First-principles data

Task: estimate the Boltzmann equation in r²SCAN result for hexagonal VCsF3 (P63/mmc) (temperature: 300).
Answer: ratio of maximum to minimum directional lattice thermal conductivity at room temperature from the Boltzmann transport equation with the r2SCAN functional 6.96, average phonon linewidth-to-frequency ratio at room temperature from the Boltzmann transport equation with r2SCAN 5.60 % and off-diagonal fraction κOD/κL at room temperature (BTE, r2SCAN) 9.00 %